Computed values

As2 Ga1 Ge1 Na1 Si2 [R3m]
functional: r2SCAN+rVV10
crystal density: 3.82 g cm⁻³
cohesive energy Ec: 3.66 eV atom⁻¹

Cs2YAlO4 [Pca21]
functional: r²SCAN
atomic volume: 20 Å^3/atom

Ni1 O2 [Fd-3m]
functional: r2SCAN+U, quasi-harmonic to first order
mean linear thermal expansivity α (r2SCAN+U, T = 300 K): 4.7 10⁻⁶/K
mean αL (r²SCAN+U, 300–1000 K): 6.6 10⁻⁶/K
average Grüneisen parameter at 300 K (r2SCAN+U): 0.64
thermal pressure coefficient (∂P/∂T)_V at 300 K (r2SCAN+U): 1.70 MPa/K

Be4 Cd1 Te5 [I-4m2]
functional: r2SCAN+rVV10
total magnetic moment per atom: 0.0 μ_B/atom

Hf1 O6 Te2 [P21]
functional: r2SCAN+rVV10
shear modulus of elasticity: 31 GPa
Young's modulus: 73 GPa

Cs1 H3 Mg1 [P63/mmc], species: H2, start: crystal
functional: r²SCAN
energy cost of H2 loss: 0.80 eV per molecule
relative mass loss Δm/m0 for the first H2 release step: 0.31 %

1T-VCl2 [P-3m1]
functional: HSE06+D3
heat of formation: -1.9 eV atom⁻¹
measured: formation enthalpy = -452 kJ/mol (298 K)

K1 Na1 Ni2 O4 [C2/m]
functional: r2SCAN+U
bulk modulus K: 116 GPa

Cu1 Li1 Sb1 [P63mc], (0001) surface, different surface termination
functional: r²SCAN
specific surface energy: 0.5 J/m^2

hexagonal NbSi2, (10-11) surface
functional: PBEsol
specific surface energy: 2.2 J/m^2

O12 Y4 Zr3 [P-1]
functional: r²SCAN
remark: with a line 97% as strong at 369 cm⁻¹
position of the strongest Raman peak between 120 and 400 cm⁻¹: 389 1/cm

Cu1 Ge3 Si1 [P-3m1]
functional: SCAN
total magnetic moment per atom: 0.0 μ_B/atom

In1 Pt1 Sc1 [P-62m]
functional: r²SCAN
shear modulus of elasticity: 41 GPa
Young's modulus: 110 GPa

Mg2 N3 V1 [C2/m]
functional: r²SCAN
crystal density: 4.17 g cm⁻³
cohesive energy Ec: 4.79 eV atom⁻¹

Be19CrO20 [P-4m2]
functional: r2SCAN+U
bulk modulus K: 221 GPa

O5 P1 V1 [Imm2]
functional: r²SCAN
total magnetic moment per atom: 0.0 μ_B/atom